zinc-blende ZnS(110) at 1 ML H2S (one per top Zn), a third of it split into SH and H, C atom (in C6H7N; bonded to H and 2 C; one of 5 alike) of reacted aniline (bonded to the surface, from which H2S came loose), at a coverage of 0.82/nm² by PBEsol ΔSCF on r²SCAN+rVV10 geometries (remark: not checked against measurements; the surface is metastable, as it has a lower form; other products may be lower) → C 1s XPS binding-energy shift w.r.t. C bonded to H and 2 C in gas-phase benzenamine, averaged over 5 such atoms -0.57 eV
amorphous In-Ga-Zn-O (In:Ga:Zn = 1:4:1), O atom (bonded to 3 Ga; 1.67 Å from the defect) at interstitial H (charge -1; as a hydroxyl; nearest metals Ga at 2.3 Å, Ga at 2.4 Å, Ga at 2.6 Å, Ga at 2.7 Å and Ga at 2.8 Å) by LAK on r²SCAN geometries (remark: such values missed their lab check; a learned potential made the glass; metals trap two of the electrons, and in HSE06 such forms are almost never as stable as charge +1; includes a lasting rearrangement of the glass) → ¹⁷O quadrupolar coupling constant C_Q 3.91 MHz
gaseous BBrI, name: bromoiodoboron by binary-encounter-Bethe (BEB) theory on G0W0 levels//ωB97X-D3(BJ) (remark: not checked against measurements) → σ_ion (total, electron impact, 70 eV) 11.5 Å², σ_ion (total, electron impact, 100 eV) 10.6 Å², σ_ion (total, electron impact, 200 eV) 7.73 Å², σ_ion (total, electron impact, 500 eV) 4.26 Å², σ_ion (total, electron impact, 1000 eV) 2.52 Å²
bond scission of adsorbed H2O2 that gives OOH* and H* on platinum (111) by r²SCAN+rVV10//rev-vdW-DF2 (remark: not checked against measurements) → reaction energy relative to isolated adsorbed species, without coadsorbate interactions 0.01 eV